We ran GGA-PBEsol on monoclinic Al3 Ni1 Ru3 in No. 8 and found that its density of electronic states g(E) within roughly 0.2 eV on either side of the Fermi level is 0.695 states/eV per atom.

When monoclinic Lu1 Zr1 in No. 8 (-0.8% uniaxial strain parallel to [010]) is calculated with GGA-PBEsol, the density of electronic states g(E) within roughly 0.2 eV on either side of the Fermi level is 1.213 states/eV per atom, the total energy per atom referenced to zero strain is 0.611 meV atom⁻¹ and the uniaxial stress (+ tensile, − compressive) is -0.920 GPa.